Simulation summary

the ZnTiO3 (0 0 1) surface (#2) (10.0 Å film) was studied in HSE06, where its mean distance to the nearest neighbour equals 1.839 Å, its distance between the film's outermost nuclei equals 8.703 Å and its shortest distance between two atoms equals 1.718 Å.
A neutral hydrogen interstitial defect in Cd2HgSeTe2 (#156) (36-atom cell, from the pure elements) was studied in r2SCAN+D3(BJ)+SOC (remark: doubtful: it includes the strain energy of another functional's geometry), where its defect formation energy equals 1.48 eV.
Al substituting for Ti in rock-salt TiN (Fm-3m) (1 in 16) was studied in vdW-DF3-opt2, where its density of states within about 0.4 eV of the Fermi level equals 0.391 states/eV per atom.
Substitutional antimony on the tin site in NiAs-type SnCu (1 in 16) was studied in AM05, where its density of states within about 0.4 eV of the Fermi level equals 0.329 states/eV per atom.
NaCaCoH6 (#216) was studied in PBEsol+DMFT, where its largest lasting moment of a d shell in the paramagnet equals 0.000 μB and its largest instantaneous moment of a d shell equals 1.161 μB.
CaCu3Ir4O12 (#204) was studied in r2SCAN+rVV10, where its density of states within about 0.4 eV of the Fermi level equals 0.649 states/eV per atom.
Within optB86b-vdW, Zr3Nb2MoN6 (#187) (remark: doubtful: it includes the strain energy of another functional's geometry) is found to have an energy of formation of -1.41 eV/atom.
Substitutional tantalum on the titanium site in TiPtCu4 (#216) (1 in 4) was studied in LDA, where its density of states within about 0.4 eV of the Fermi level equals 0.484 states/eV per atom.
Within HSE06, the Ti3PdAl2 (1 0 0) surface (#65) (9.5 Å film) is found to have a work function of 3.98 eV.
The (111) surface of Pd2P (Fm-3m) (16.3 Å film) was studied in HSE06, where its density of states within about 0.2 eV of the Fermi level equals 0.455 states/eV per atom.
Within PBEsol, a (0001) film of Sc3Zr (about 8 Å thick, with Hf for the outermost Sc) is found to have a density of states within about 0.2 eV of the Fermi level of 2.008 states/eV per atom.
Within r²SCAN, the (11-20) surface of MgCdS2 (R3m) (4.1 Å film) is found to have an ionization energy of 6.55 eV.
A neutral missing indium atom in Y2IrIn (#123) (32-atom cell, from the pure elements) was studied in r²SCAN, where its defect formation energy equals 1.54 eV.
Within r2SCAN+rVV10, Pb2GeBr6 (#162) is found to have a bulk modulus of 17 GPa.
Substitutional indium on the silver site in AuAg2Sn (#123) (1 in 16) was studied in HSE06 (remark: doubtful: it includes the strain energy of another functional's geometry), where its substitution energy equals 0.10 eV.
A neutral missing germanium atom (site 4 of 8) in Ge8SSe6Te (#1) (32-atom cell, from the pure elements) was studied in optB88-vdW (remark: doubtful: it includes the strain energy of another functional's geometry), where its defect formation energy equals 0.39 eV.
Within MACE-MPA-0 (machine-learned potential), the Zr3Mn3Ge2Si (10-10) surface (#189) (17.0 Å film) is found to have a surface energy of 1.94 J/m2.
A neutral missing manganese atom (site 2 of 2) in Mn3Ge (#139) (32-atom cell, Mn-rich) was studied in optPBE-vdW (remark: doubtful: it includes the strain energy of another functional's geometry), where its defect formation energy equals 1.04 eV.
Substitutional ruthenium on the hafnium site in tetragonal SrHfO3 (#140) (1 in 6) was studied in HSE06, where its computed gap between filled and empty levels equals 1.320 eV, its net spin moment of the cell equals 2 μB and its largest spin moment on one atom equals 1.579 μB.
Ag3CuIn (Pnma) was studied in PET-OMAD-S (machine-learned potential), where its bulk modulus equals 102 GPa.
Substitutional aluminum on the copper site in Ba2CuZnO4 (#123) (1 in 4) was studied in LDA, where its density of states within about 0.4 eV of the Fermi level equals 0.085 states/eV per atom.
A neutral arsenic-on-rhodium antisite defect in ZrRhAs (#157) (27-atom cell, from the pure elements) was studied in PBEsol, where its defect formation energy equals 2.22 eV.
Within WC, the (11-20) surface of RuNi2Cu2 (R-3m) (5.1 Å film) (remark: doubtful: it includes the strain energy of another functional's geometry) is found to have a surface energy of 2.73 J/m2.
Ti3Sn5O16 (C2) was studied in DSH, where its computed band gap equals 5.46 eV.